Simulation summary

## Si(001)-(2×1):H at an in-plane strain of +1.5%, reaction SiH4(g) + H* → SiH3* + H2(g) (exchange with a surface group; the molecule's Si atom gives one of its own H atoms to the leaving group, and takes the surface's) at a surface Si atom, 2.44 nm² slab cell
HSE06-D3(BJ)//r²SCAN+rVV10 results
remark: not checked against measurements
energy barrier measured from the adsorbed state: 2.48 eV
E<sub>TS</sub> relative to separated reactants: 2.17 eV
reverse activation energy from the adsorbed products: 2.49 eV
effective energy barrier including the desorption step (largest climb from any state to any later state): 2.48 eV

## methylated a-SiO<sub>2</sub> (SiOCH model) with 2.8 Si-CH<sub>3</sub> and 1.4 OH per nm², reaction OH* + triazole → C2H2N3* + H2O (triazole = 1,2,4-triazole), lateral cell area: 1.45 nm²
optB88-vdW//r²SCAN+rVV10 results
remark: r2SCAN+rVV10 missed its lab check on barriers; one patch of a glass that a learned potential made; the slab may have a lower form
reaction barrier from the adsorbed state: 1.49 eV
E<sub>TS</sub> relative to the separated reactants: 0.38 eV